First-principles data

Si5C4Ge (Cm) by DFT (PBE) → unit-cell edge length a 10.84 Å, b-axis lattice constant 3.172 Å, cell length c 8.058 Å
Bi2 S3 Sb2 Se2 Te1 (Pm) by r2SCAN+D3(BJ) → electron effective mass 0.18 mₑ
Cd2 Sn1 Te3 (I4/mmm) by PET-OMat-S (machine-learned potential) → heat of formation -0.29 eV/atom
CsYCdN2 (P222) by DFT (PBEsol) → hole conductivity effective mass (directional harmonic mean) 1.189 mₑ, highest Γ-point phonon frequency of the simulation cell 541.2 1/cm
TaWMo2 (Fm-3m), neutral Ta vacancy, 32-atom cell by DFT (PBEsol) → electronic density of states near the Fermi level (within about 0.4 eV) 0.637 states/eV per atom
(001)-oriented Mo1 W2 surface (I4/mmm), slab thickness = 9.5 Å by DFT (PBE) → surface energy 4.20 J/m²
Ni3Te2 (P21/m) by WC (remark: doubtful: it includes the strain energy of another functional's geometry) → heat of formation -0.04 eV/atom
Ti3MoAl8 (Imm2), neutral B interstitial, 24-atom cell by DFT (LDA) → electronic density of states near the Fermi level (within about 0.4 eV) 0.495 states/eV per atom
Ag1 Li1 Ta2 Te6 (C2/m) by DFT (PBEsol) → GH 28.45 GPa, polycrystalline Young's modulus (Hill) 72.65 GPa
Ge1 Si2 (Cm), neutral silicon vacancy (site 8 of 8), cell size N_atoms = 36 by hybrid DFT (HSE06) → net spin magnetic moment per cell 0.000 Bohr magnetons, largest atomic spin magnetic moment 0.000 Bohr magnetons
Cl8 Mn1 Na6 (Fm-3m) by DFT (PBE) → largest atomic spin magnetic moment 4.396 Bohr magnetons
Pt2Al3 (P-3m1), Si substituting for Al (6-fold site), 1 in 18 by SevenNet-0 (machine-learned potential) → substitution energy 0.87 eV
B33 HfNi (Cmcm), (001) surface, 4.1 Å film by DFT (PBE) → surface energy 1.90 J/m²
InAlPAs (R3m), (11-20) surface, 10.1 Å film by DFT (r2SCAN) → valence band maximum below the vacuum level 5.41 eV
Br6 Cd1 Ge1 (R3) by SevenNet-0+D3(BJ) (machine-learned potential) → mean atomic volume 30.7 Å^3/atom
Al4 As1 P3 (P-43m) by DFT (r2SCAN) → mean atomic volume 21.1 Å^3/atom
(001)-oriented Ni1 Si2 Ti1 surface (Pmmn), slab thickness = 14.5 Å by PET-OMat-S (machine-learned potential) → surface energy 0.98 J/m²
FeTe (Cmme), Ga substituting for Fe, under -2.4% of biaxial strain in the (001) plane, 1 in 16 by DFT (LDA) → electronic density of states near the Fermi level (within about 0.4 eV) 0.908 states/eV per atom, spin polarization near EF -1.34 %, net spin magnetic moment per cell 1.623 Bohr magnetons, largest atomic spin magnetic moment 1.789 Bohr magnetons
Rh3 Ru7 (P-6m2) by PET-OMAD-S (machine-learned potential) → heat of formation 0.01 eV/atom
Mo2S2TeSe (P3m1), neutral Mo-on-Se antisite (site 2 of 2), 36-atom cell by rev-vdW-DF2 → net spin magnetic moment per cell 1.982 Bohr magnetons, largest atomic spin magnetic moment 1.544 Bohr magnetons
(010)-oriented Ag2 Co1 Cu1 surface (C2/m), slab thickness = 5.4 Å by EAM (force field) → surface energy 1.30 J/m²
S2 Se4 Sn3 (C2/m), two-dimensional crystal, 1L by PBE+rVV10L → valence band maximum below the vacuum level 5.99 eV
As2 Mg1 Sn1 (R3m) by DFT (PBE) → mean atomic volume 28.6 Å^3/atom
(010)-oriented Br3 Cs1 Pb1 surface (Pnma), slab thickness = 6.7 Å by revPBE → E_vac − E_CBM 2.25 eV
Cu3 In1 Y4 (Im-3m) by TPSS (remark: doubtful: it includes the strain energy of another functional's geometry) → heat of formation -0.23 eV/atom
In2 O5 P1 (P-1), fluorine-for-oxygen substitution (site 3 of 5), 1/20 substitution by DFT (PBE) → substitution energy 0.82 eV
Pb2 Se1 Te1 (P4mm), neutral selenium vacancy, 32-atom supercell, referenced to the pure elements by DFT (r2SCAN) → ΔEf 2.53 eV
GaAl4PAs4 (R3m), (11-20) surface, 6.0 Å film by PBEsol0 → E_vac − E_CBM 4.59 eV
Al4 As5 Ga1 (Cm), neutral arsenic vacancy (site 2 of 5), cell size N_atoms = 30 by DFT (PBEsol) (remark: doubtful: the moment doesn't fit the electron count, so bands are partly filled on this k-mesh) → net spin magnetic moment per cell 0.707 Bohr magnetons, largest atomic spin magnetic moment 0.046 Bohr magnetons
Nb3 O10 Ta1 (Pm) by DFT (PBEsol) → density 4.258 g cm⁻³, average distance from each atom to its closest neighbor 1.852 Å, unit-cell edge length a 5.668 Å, b-axis lattice constant 3.551 Å, cell length c 12.01 Å, lattice parameter β (conventional cell) 90.03 deg
Ge1 N4 O2 Si3 (P1) by PBE+D3(BJ) → calculated band gap 4.09 eV
(111)-oriented Ge-I surface, film thickness: 6.7 Å, termination: H by DFT (PBEsol) → valence band maximum below the vacuum level 4.65 eV